| formula | space group | system | theory | remark | result | expt. |
|---|---|---|---|---|---|---|
| ScAlO3 | R3m | - | GGA-PBEsol | - | bulk modulus 206 GPa | ScAlO3 (GdFeO3-type perovskite, Pnma): bulk modulus 218 GPa (isothermal, from high-pressure compression) |
| ordered SrHf₀.₅Zr₀.₅O₃ | I4/m, #87 | under biaxial strain of -1% in the (001) plane | GGA-PBE | - | energy relative to the unstrained cell 2.751 meV/atom; mean in-plane stress, positive in tension -2.920 GPa | - |
| In3GaAsSb3 | Pmm2 | +0.8% uniaxial strain along [010] | GGA-PBEsol | - | energy relative to the unstrained cell 0.283 meV/atom; uniaxial stress, positive in tension 0.386 GPa | - |
| ordered Cd₀.₅Zn₀.₅S₀.₅Se₀.₅ | P3m1, #156 | under biaxial strain of -2% in the (0001) plane | GGA-PBEsol | - | volume 23 Å³ per atom | - |
| MnNiAs | P-62m | at 6 GPa | revPBE | - | magnetic moment 0.8 μB per atom | - |
| Ca3Au3SbPAs | P-6 | - | GGA-PBEsol | - | formation energy -0.8 eV per atom | - |
| PtGa | P4/mmm | - | PW91 | - | density of states within about 0.4 eV of the Fermi level 0.336 states/eV per atom | - |
| ZnMg₂O₃ | P6₃/mmc, #194 | - | PBE0 | doubtful: it includes the strain energy of another functional's geometry | energy relative to the P-3m1 order -2.111 meV/atom | - |
| ordered Cd₀.₂₅Zn₀.₇₅O | Amm2, #38 | (001) in-plane biaxial strain of +4.5%, no out-of-plane cell relaxation | GGA-PBE | without LO-TO splitting | highest zone-center phonon 458 cm⁻¹ | - |
| ordered InGa₀.₅Al₀.₅O₃ | P6̄m2, #187 | +1.6% uniaxial deformation along [0001] | MACE-MPA-0+D3(BJ) (machine-learned potential) | - | volume 12 Å³ per atom | - |
| HfSSe | C2/m, #12 | - | r2SCAN+rVV10 | without LO-TO splitting | highest zone-center phonon 315 cm⁻¹ | - |
| ordered Na₀.₅Li₀.₅Ta₀.₅Nb₀.₅O₃ | R3, #146 | - | MACE-MPA-0+D3(BJ) (machine-learned potential) | - | volume 11 Å³ per atom | - |
| BaSrTi2O6 | Pm | - | GGA-PBEsol | - | volume 12 Å³ per atom | - |
| Li2InPb | Fm-3m | - | MACE-MPA-0 (machine-learned potential) | - | lowest optical phonon at the zone centre (negative if imaginary) 66.62 cm⁻¹ | - |
| NiPdCo₂ | Cmmm, #65 | - | MACE-MPA-0 (machine-learned potential) | - | volume 12 Å³ per atom | - |
| Zn₃S₂Se | P3m1, #156 | under biaxial strain of +2.4% in the (112̄0) plane | GGA-PBE | - | electron effective mass 0.13 electron masses | - |
| ordered W₀.₇₅Mo₀.₂₅Se₂ | Imm2, #44 | under biaxial strain of -1% in the (001) plane | r2SCAN+rVV10 | - | hole mass (harmonic mean over directions) 0.781 m_e | - |
| GaAs | Fm-3m | on the lattice of InAs | GGA-PBE | - | bulk modulus 24 GPa | unstrained GaAs (F-43m): bulk modulus 76 GPa (polycrystal, 298 K) |
| ScAuGe | P63mc | +2% biaxial strain in the (11-20) plane | PET-OMAD-S (machine-learned potential) | - | energy relative to the unstrained cell 6.210 meV/atom; mean in-plane stress, positive in tension 2.629 GPa | - |
| NaCl-type WN | - | - | revPBE | doubtful: it includes the strain energy of another functional's geometry | energy relative to the WC type structure 405.6 meV/atom | - |
| NbP | I41md | +1% uniaxial strain along [001] | DFT-LDA | - | energy relative to the unstrained cell 1.049 meV/atom; uniaxial stress, positive in tension 2.033 GPa | - |
| CrH₂ | Fm3̄m, #225 | - | r2SCAN meta-GGA | not the ground state; doubtful | largest spin moment on one atom 3.018 μB | - |
| Na₅H₇Se₄O₁₈ | P1̄, #2 | (010) in-plane biaxial strain of +2.4%, no out-of-plane cell relaxation | r2SCAN meta-GGA | - | mean distance to the nearest neighbour 1.512 Å; shortest distance from Na to its first shell of neighbours 2.290 Å; longest distance from Na to its first shell of neighbours 2.939 Å | - |
| wurtzite SiGe | P63mc | +3% biaxial strain in the (0001) plane | r2SCAN meta-GGA | - | lattice constant a 4.031 Å; lattice constant c 6.422 Å; density 3.701 g/cm³; mean distance to the nearest neighbour 2.429 Å; shortest distance from Ge to its first shell of neighbours 2.429 Å; longest distance from Ge to its first shell of neighbours 2.455 Å | - |